Computed values

## a-Si3N4 with 4.3 NH2/nm² and 4.3 NH/nm², reaction N-H* + HfCl4 → N-HfCl3* + HCl at a full inhibitor layer of 1,2-ethanedithiol (bound by ethanedithiol + NH2* → C2H5S2* + NH3; 3.4 per nm²), less one molecule per cell,, in-plane cell area 1.16 nm²
rev-vdW-DF2//r²SCAN+rVV10 results
remark: not checked against measurements; its edge-sharing tetrahedra may be unusually reactive; one patch of a glass that a learned potential made; other bonds change too; the reference layer relaxed to a lower form; the slab has a lower form
ΔEr for forming the adsorbed products from the non-interacting reactants: 0.23 eV
net reaction energy with reactants and products at infinite separation: 0.36 eV